Calculated properties

Q: What does HSE06 on r2SCAN geometries give for a Zn atom (bonded to 4 O; 2.46 Å from the defect) at an O vacancy holding two H (charge +2; as one H on metal and a hydroxyl; the missing O was bonded to 1 Ga and 3 Zn; nearest metals Ga at 1.7 Å, Zn at 2.1 Å, Zn at 2.1 Å, Zn at 2.3 Å and Zn at 3.4 Å) in amorphous Ga-Zn oxide (Ga:Zn = 1:5) (remark: such values missed their lab check; a learned potential made the glass)?
A: The ⁶⁷Zn quadrupole coupling C_Q (eQV_zz/h) is -24.7 MHz.